Simulation summary

HSE06 on r2SCAN+rVV10 geometries gives Zn-doped wurtzite BeO with Zn on 4.17% of cation sites (stress-free, one quasi-random Be46Zn2O48 cell, uniform polarization reversal through the layered hexagonal structure) (remark: not checked against measurements) a switching barrier of 255.9 meV per formula unit.
RPBE on rescaled rev-vdW-DF2 geometries gives the nitrogen atom adsorbed on the Al/Rh termination of RhAl(110) (1.3 N atoms/nm², most stable site) (remark: the same calculation in rev-vdW-DF2 missed its lab check on pure metals) an adsorption energy (N taken from gaseous NH3 minus 3/2 H2, negative if exothermic) of 1.46 eV.
LC-ωPBE-D3(BJ)/SMD//B3LYP-D4 gives aqueous Ga-O scission with H3PO4 as the etching species (GaCl2(H2O)-OGa(OH)2(H2O) cluster for Ga2O3) (3 further explicit waters, etchant at 1 mol/L, a path on which the metal first binds the new group) (remark: this method missed its lab check; a structure keeps a stray imaginary mode; includes the metal's uptake of water; the metal may hold too few waters; forms with a further bridge, which can be much lower, were left out) a Gibbs energy of the intermediate relative to the separated reactants (with the bond whole and a new group other than water on the metal, 25 °C) of -32.8 kJ/mol.
HSE06 hybrid DFT predicts that a Ni dopant on a Mg site (Ni_Mg) in MgZnO2 (#26) (an ordered alloy) has a distance from the Ni atom to its nearest neighbour, O (charge +1) of 1.86 Å, a displacement of the Ni atom from the lattice site (charge +1) of 0.01 Å, a distance from the Ni atom to its nearest neighbour, O (charge 0) of 1.97 Å and a displacement of the Ni atom from the lattice site (charge 0) of 0.05 Å.
r2SCAN meta-GGA gives a C interstitial defect (C_i) in diamond cubic Si (net spin 0 μB at charge 0 and 1 μB at charge -1) a mass-weighted displacement ΔQ between the charge states (0/-1) of 1.63 amu^½ Å and a largest displacement of an atom between the charge states (0/-1) of 0.28 Å.
LAK on r2SCAN geometries gives ZnO in the P63mc structure containing 8.8×10²⁰ germanium impurities per cubic centimeter on 2.08% of the zinc lattice positions (periodic array of neutral dopants, at the undoped r2SCAN lattice, site symmetry 3m, no spin-orbit coupling) (remark: not checked against measurements) a Fermi level above the conduction band edge (undoped host with as many electrons in rigid bands) of 1.437 eV and a density of states at the Fermi level (undoped host with as many electrons in rigid bands) of 2.6e+21 per eV per cm³.
optB86b-vdW on r2SCAN geometries gives Al migration by the vacancy mechanism in Ni3Si (Pm-3m) (on Ni's site, paired with a vacancy of Ni) (remark: not checked against measurements) a solute-vacancy binding energy (positive if they attract) of 0.10 eV.
r2SCAN+rVV10 gives the band of the symmetric Si-Cl stretch of Cl bonded to Si (mixed with the skeletal bend at Si bonded to C, two Cl and O; one mode per cell) at the reacting site after the step O-H* + Si(nPr)Cl3 → O-Si(nPr)Cl2* + HCl on (101) surface of α-cristobalite SiO2 with 4.9 Q³ silanols/nm² (1.6 nm² cell) (remark: the product may have lower forms; less sure, as it couples to atoms that were held) a share of the named motion in the band of 65 %.
B3LYP-D4/C-PCM with no outer waters predicts that aqueous-phase [HfF4(H2O)4] (dodecahedral, singlet) has a O-H bond length of the most positive H of 0.971 Å, a zero-point energy of 278.4 kJ/mol and a coordination number of Hf of 8.
rev-vdW-DF2 gives the reaction SiH3N(CH3)2* → SiH2N(CH3)2* + H* on Si-terminated CoSi2(111) precovered with 2.7 Me-amd per nm² (1.49 nm² cell, Me-amd: N,N'-dimethylacetamidinate) (remark: the layer has a lower arrangement that the search missed) a Si-H distance in the transition state (breaking bond) of 1.70 Å, a magnitude of the transition state's imaginary frequency (rigid slab) of 159 cm-1, a net Bader charge on the adsorbate in the transition state of -0.35 e and a zero-point correction to the forward barrier of -0.07 eV.
rev-vdW-DF2 predicts that the reaction Co(iPr-dad)2* → Co(CH3CH(CH3)NCHCNCH(CH3)CH3)(iPr-dad)* + H* on Co/Si-terminated CoSi(100) precovered with 10.2 H per nm² (1.56 nm² cell, iPr-dad: 1,4-diisopropyl-1,4-diazabutadiene) (remark: this method missed its lab check on clean surfaces' barriers) has an activation barrier from the adsorbed reactant of 1.55 eV.
rev-vdW-DF2 gives the PH(a) → H(a) + P(a) dissociation step on the Al-terminated NiAl(100) facet (remark: this method missed its lab check) an activation barrier from the adsorbed reactant of 0.74 eV.
r2SCAN meta-GGA gives a Rh dopant on a Zr site (Rh_Zr) in monoclinic ZrO2 (#14) a distance from the Rh atom to its nearest neighbour, O (charge -5) of 1.96 Å and a displacement of the Rh atom from the lattice site (charge -5) of 1.35 Å.
PBEsol on r2SCAN geometries gives the recoil ejection of CuH from the surface of initially bare Cu(111), then modified (added H: 9.1 per nm²) (kick along the outward normal to the group CuH as a whole with ligands that it shared with its neighbours, which has 9 Cu-Cu, 1 Cu-H and 2 H-Cu bonds to the surface and whose Cu lies 0.93 Å below the highest atom, 0.66 nm² cell at 0 K) (remark: the same calculation in r2SCAN missed its lab check on differences between elements' cohesive energies) a frozen-atom removal energy (to take neutral CuH far away with every atom frozen) of 5.22 eV.
r2SCAN ΔSCF on r2SCAN+rVV10 geometries predicts that a C atom (in C9H17N2Zr; bonded to 3 H and N; one of 4 alike) of the adsorbed product of the step ZrCp(NMe2)3 → Zr(C5H5)(NMe2)2* + NMe2* on pristine wurtzite ZnO(10-10) (coverage 0.75 per nm²) (remark: not checked against measurements; the product may have lower forms) has a core-level C 1s binding-energy shift (relative to C bonded to 3 H and N in gaseous ZrCp(NMe2)3) of -0.10 eV, an initial-state part of the C 1s shift (relative to C bonded to 3 H and N in gaseous ZrCp(NMe2)3) of 0.94 eV and a final-state (screening) part of the C 1s shift (relative to C bonded to 3 H and N in gaseous ZrCp(NMe2)3) of -1.04 eV.
ωB97X-D3(BJ) predicts that the gas-phase oxidative addition PtCl2(CO)2 + HF → PtHCl2F(CO)2 has a Hirshfeld charge on the Pt in the product of 0.50 e.
RPBE ΔSCF on r2SCAN+rVV10 geometries gives a C atom (in C9H21O3Ti; bonded to 3 H and C; one of 6 alike) of the adsorbed product of the step N-H* + Ti(OiPr)4 → N-Ti(OiPr)3* + iPrOH on TiN(111) with a complete NH monolayer at the would-be N positions (coverage 1.08 per nm²) (remark: not checked against measurements; an idealized termination; the product may have lower forms; the hole is probably overscreened in this small cell) a core-level C 1s binding-energy shift (relative to C bonded to 3 H and C in gaseous Ti(OiPr)4, after adding the adsorbate-free surface's work function) of -1.55 eV.
optB88-vdW//rev-vdW-DF2 predicts that Ru(CH3)Cp(CO)2 adsorbed on Ru(0001) precovered with 10.1 O per nm² (1.59 nm² cell) (remark: the same calculation in rev-vdW-DF2 missed its lab check on clean surfaces) has an adsorption energy (negative if bound) of -1.20 eV.
r2SCAN meta-GGA gives the N-Zr pair (N_O–Zr_Al) in α-Al2O3 (charge 0, C1 symmetry, local vibrational mode: the only one, mainly a stretch of Zr-N) (remark: its lab check passed, but had no case like this) an isotope shift of the harmonic wavenumber (¹⁵N in place of ¹⁴N at the defect's N) of -25.1 cm-1.
HISS predicts that the Ga-vacancy pair (Ga_Al–V_Al) in wurtzite AlN (#186) (net spin 3 μB at charge 0 and 2 μB at charge -1) (remark: such values missed their lab check) has a relaxation energy (charge 0, from the geometry of charge -1) of 0.81 eV, a Huang Rhys factor (charge 0, from the geometry of charge -1) of 12, an effective phonon energy (charge 0, along the 0/-1 configuration coordinate) of 58 meV, a relaxation energy (charge -1, from the geometry of charge 0) of 0.84 eV, a Huang Rhys factor (charge -1, from the geometry of charge 0) of 12 and an effective phonon energy (charge -1, along the 0/-1 configuration coordinate) of 61 meV.
HSE06 hybrid DFT gives near-interface V_Al, SiO2 on the polar faces of Al0.25Ga0.75N (0.6 Å into the Al0.25Ga0.75N from interface 1, the metal face, (0001), of Al0.25Ga0.75N against SiO2, at a site bonded to 3 N + 1 O) (remark: one site in one model; a metastable level; includes a wider rearrangement of the stack; this method missed its lab check; includes rebonding) a vertical level above valence band of Al0.25Ga0.75N (charge +2 to +1) of 2.85 eV, a relaxation energy after the vertical transition (charge +2 to +1) of 1.17 eV, a vertical level above valence band of Al0.25Ga0.75N (charge +1 to +2) of -0.22 eV, a relaxation energy after the vertical transition (charge +1 to +2) of 1.90 eV and a mass-weighted displacement ΔQ between the charge states (+2/+1) of 13.6 amu^½ Å.
HISS predicts that C interstitial defect in the vicinity of the nitrided SiO2/4H-SiC{0001} polar-face interface (0.6 Å into the amorphous SiO2 from interface 2, the C face, (000-1), of 4H-SiC against nitrided SiO2, bonded to 1 C + 3 Si at charge +2, bonded to 1 C + 2 Si at charge -4, Fermi level at the VBM of 4H-SiC, against graphite) (remark: one site in one model; includes a wider rearrangement of the stack; its rebonding leaves an atom further out short of a bond; the defect moves or rebonds away from this site; not checked against measurements) has a formation energy (charge -2) of 9.96 eV.
RPBE//r2SCAN+rVV10 predicts that the reaction Zr* + 4 F* + N2H4(g) → Zr vacancy + ZrF4(N2H4)(g) at a top Zr atom (originally bonded to 6 F; already out on the surface, 6.4 Å from its lattice site) on fluorinated monoclinic ZrO2(-111), with 18.0 F per nm² (in a rebuilt form of the surface, 1.33 nm² cell) (remark: not checked against measurements; the surface has many rebuilt forms, and lower ones may exist; the surface is metastable, as it has a lower form) has an overall reaction energy per atom removed of 0.24 eV.
optB88-vdW//rev-vdW-DF2 gives cyclo[CH(SiCl)CHCHCHCH] adsorbed on Si/Ti-terminated Ti5Si3(0001) (remark: the same calculation in rev-vdW-DF2 missed its lab check; the program warned about an electronic state; some starts fell apart, so it may be short-lived) a formation energy (against HCl(g), SiH4(g), CH4(g) and H2(g)) of 3.09 eV.